compound	case	method	remark	vibrational wavenumber in the harmonic approximation using a cell with 64 sites and a single k point [1/cm]
silicon (Si)	Al(Si)-H(i) associate, charge 0, Cs symmetry, local vibrational mode: the highest of 2, mainly a stretch of Si-H	PBEsol at r²SCAN's lattice	rough, as the stretch pulls hard on its neighbours	1911